Calculated properties

Crystal & Symmetry & Case & Functional & Remark & Result \\
\hline
beta-Ga2O3 & C2/m & C on O's site next to Mg on Ga's site, in its lowest form at each charge & hybrid DFT (HSE06) & the pair may not be bound; a charge isn't stable at this strain; not checked against measurements & strain-induced shift in formation energy under -2% in-plane biaxial strain on (001), q = -1, E$_F$ = E$_{VBM}$ 626 meV \\
ZnO & - & $\mathrm{Bi_{Zn}}$, minimum-energy configuration at every charge state & hybrid DFT (HSE06) & a charge isn't stable at this strain; not checked against measurements & strain-induced shift in formation energy under -2% in-plane biaxial strain on (001), q = +3, E$_F$ = E$_{VBM}$ 605 meV \\
rhombohedral perovskite LaAlO$_3$ & - & $\mathrm{V_{Al}}$–$\mathrm{V_{O}}$, minimum-energy configuration at every charge state & hybrid DFT (HSE06) & rough, as the host's stress is far from linear; the supercell may bias an open shell's anisotropy; it may have changed its form; not checked against measurements & strain-induced shift in formation energy under -2% in-plane biaxial strain on (001), q = -2, E$_F$ = E$_{VBM}$ 43 meV \\
GaN & - & $\mathrm{Ta_{i}}$, minimum-energy configuration at every charge state & hybrid DFT (HSE06) & the same atoms are lower as another defect; it may have changed its form; not checked against measurements & strain-induced shift in formation energy under -2% in-plane biaxial strain on (001), q = +2, E$_F$ = E$_{VBM}$ 844 meV \\
beta-Si3N4 & P63/m & P on Si's site next to interstitial O, in its lowest form at each charge & hybrid DFT (HSE06) & the supercell may bias an open shell's anisotropy; a charge isn't stable at this strain; not checked against measurements & formation enthalpy change of the defect in charge state 0 with -2% equibiaxial strain in the (001) plane 402 meV \\